First-principles data

crystal & symmetry & system & theory & result \\
\hline
SnNi$_3$N & Pm$\bar{3}$m, #221 & - & WC & D(E) averaged from about 0.4 eV below to about 0.4 eV above E$_F$ 0.647 states/eV per atom \\
LaBa$_3$O$_4$ & C2/m, #12 & - & SOGGA & D(E) averaged from about 0.4 eV below to about 0.4 eV above E$_F$ 0.220 states/eV per atom \\
Al$_8$Ti$_3$Y & R3m, #160 & - & r²SCAN & D(E) averaged from about 0.4 eV below to about 0.4 eV above E$_F$ 0.456 states/eV per atom \\
Al$_4$Ga$_2$N$_5$P & P3m1, #156 & ε$_{biax}$ = +1.5% in the (11$\bar{2}$0) plane & PBEsol & D(E) averaged from about 0.4 eV below to about 0.4 eV above E$_F$ 0.081 states/eV per atom; energy difference ΔE with respect to the unstrained lattice 5.414 meV/atom; avg. in-plane stress (+ = tension) 4.605 GPa \\
Ag$_8$B$_3$C & Pm$\bar{3}$m, #221 & - & r²SCAN & D(E) averaged from about 0.4 eV below to about 0.4 eV above E$_F$ 0.428 states/eV per atom \\
Pt3Ge & I4/mcm & - & PBEsol & D(E) averaged from about 0.4 eV below to about 0.4 eV above E$_F$ 0.372 states/eV per atom \\
Sc$_4$Lu & I4/mmm, #139 & - & HSE06 & D(E) averaged from about 0.4 eV below to about 0.4 eV above E$_F$ 1.431 states/eV per atom; highest Gamma-point phonon wavenumber of the calculated cell 206.9 cm-1 \\
PdNiPt$_4$Cr$_2$ & I4/mmm, #139 & - & HSE06 & D(E) averaged from about 0.4 eV below to about 0.4 eV above E$_F$ 0.534 states/eV per atom; electron spin polarization in an energy window around E$_F$ 19.53 %; maximum site-projected spin moment 3.471 μB; mixing energy relative to CrPt$_2$Ni and CrPt$_2$Pd in the P4/mmm structure -10.06 meV/atom \\